GFN1-xTB (tight binding) run on Be4Te3Se (Amm2), +3% biaxial strain in the (010) plane, other dimensions held (remark: without LO-TO splitting) finished: highest optical phonon frequency at Γ = 654 cm-1
vdW-DF2 run on trigonal Ge2As2Te5 (P-3m1, #164), -2.25% axial strain in the [11-20] direction (remark: without LO-TO splitting) finished: highest optical phonon frequency at Γ = 172 cm-1
r2SCAN meta-GGA run on L12 trinickel aluminide, +2% axial strain in the [001] direction (remark: without LO-TO splitting) finished: highest optical phonon frequency at Γ = 344 cm-1
MACE-MPA-0 (machine-learned potential) run on Sb3AsNb4O16 (P1) (remark: without LO-TO splitting) finished: highest optical phonon frequency at Γ = 868 cm-1
r2SCAN meta-GGA run on cubic MgIn3O (Pm-3m, #221) (remark: without LO-TO splitting) finished: highest optical phonon frequency at Γ = 136 cm-1
r2SCAN meta-GGA run on CuNiO2 (C2/m), -1% biaxial strain in the (001) plane (remark: doubtful; without LO-TO splitting) finished: highest optical phonon frequency at Γ = 546 cm-1
r2SCAN meta-GGA run on Nb5VIn2 (I4/mmm) (remark: without LO-TO splitting) finished: highest optical phonon frequency at Γ = 244 cm-1
HSE06 hybrid DFT run on hexagonal VSe (vanadium monoselenide) (P6_3/mmc, #194), -1% axial strain in the [0001] direction (remark: not the ground state; without LO-TO splitting) finished: highest optical phonon frequency at Γ = 268 cm-1